crystal	symmetry	system	functional	remark	result	experiment
(110) fcc indium surface	-	outermost layer In, subsurface In	DFT-r2SCAN	-	surface formation energy 0.4 J m-2	In (I4/mmm): mean surface energy 0.63 J/m² (generally measured just below the melting point)
huntite-type holmium aluminum borate	-	Be substituting for B, atomic position 9e: 0.44, 0, 0.5	DFT-HSE06	further charges may be stable; 4f levels left out	trap level E$_t$ − E$_v$ (1-/0) 0.98 eV; trap depth E$_c$ − E$_t$ (1-/0) 6.55 eV	-
(001) Ba$_2$Nb$_6$O$_{21}$Te$_2$ surface	C2/m, no. 12	outermost layer a half layer of O, subsurface Ba, from the bulk band edges	DFT-r2SCAN	-	electron affinity χ 3.1 eV	-
Al$_3$As$_4$Ga	P$\bar{4}$3m, no. 215	As self-interstitial, growth conditions most conducive to defect formation	r²SCAN with HSE06 band edges	further charges may be stable	midgap formation energy 3.41 eV	-
Ge$_{0.867}$Ru$_{0.133}$Te	R3m, no. 160	random solid solution	r²SCAN+rVV10	-	mean separation between nearest-neighbor germanium and tellurium atoms 2.99 Å; mean separation between nearest-neighbor ruthenium and tellurium atoms 2.75 Å	-
HgNa$_4$P$_2$	R$\bar{3}$m, no. 166	Li substituting for Hg	r²SCAN+rVV10 with HSE06 band edges	further charges may be stable	number of unpaired electrons (q = 0) 1; number of unpaired electrons (q = -1) 0.00	-
(210) CdMg$_3$Te$_4$ surface	P$\bar{4}$3m, no. 215	outermost layer Cd (out of MgCd), subsurface a half layer of Te, a half layer of Mg and 2 Te, from the bulk band edges	r²SCAN+rVV10	-	electron affinity χ 3.4 eV	-
(01$\bar{1}$5) F$_2$NiPt surface	R$\bar{3}$m, no. 166	outermost layer F, subsurface Ni	r²SCAN+rVV10	-	vacuum work function 5.0 eV	-